[RPBE//rev-vdW-DF2] reaction AlH3(N(CH3)3)* → AlH3* + N(CH3)3* on Al/Cu-terminated η2-CuAl(001) (axes b < c < a) (remark: the saddle has no imaginary mode on a rigid slab): barrier height from the adsorbed reactant to the transition state = 1.31 eV, energy of the activated complex relative to the reactant in the gas phase = 0.01 eV
[r2SCAN+rVV10//rev-vdW-DF2] Cu(dmap)2* to Cu(CH3N(CH3)CH2C(CH3)O)(dmap)* + H* step on Al-terminated θ-CuAl2(001) at a C2H5 precoverage of 2.7 per nm², 1.83 nm² cell, dmap: 1-dimethylamino-2-propoxide (remark: the same calculation in rev-vdW-DF2 missed its lab check on clean surfaces' barriers; the surface itself rearranges; an adsorbed state may be short-lived; further bonds break past the saddle): barrier height from the adsorbed reactant to the transition state = 1.96 eV
[r2SCAN+rVV10//rev-vdW-DF2] decomposition of Ti(CH3)Cl3* to TiCl3* + CH3* on C54-structured TiSi2(111) with Si termination and a precoverage of 17.6 Ti/nm², 1.36 nm² cell (remark: the same calculation in rev-vdW-DF2 missed its lab check on clean surfaces' barriers; the program warned about an electronic state; it may split as it lands): barrier height from the adsorbed reactant to the transition state = 0.77 eV
[rev-vdW-DF2] cleavage of CoH(PF3)4* into Co(PF3)4* + H* on a CoSi2(111) slab terminated by Si and pre-covered by 4.0 CH3 per nm², 1.49 nm² cell (remark: this method missed its lab check on clean surfaces' barriers; the saddle has no imaginary mode on a rigid slab): barrier height from the adsorbed reactant to the transition state = 0.34 eV, energy of the activated complex relative to the reactant in the gas phase = -0.13 eV, E_TS(covered) − E_TS(clean), both relative to the gas phase = -0.46 eV